Simulation summary

At the PBEsol level, LiRuPdIn (space group F-43m) (remark: without LO-TO splitting) shows a highest optical phonon frequency at Γ of 379 1/cm.

At the r2SCAN+SOC level, BiBr3 (bismuth bromide) (space group C2/m, No. 12) (+0.5% biaxial strain in the (001) plane) shows a calculated direct band gap of 2.147 eV.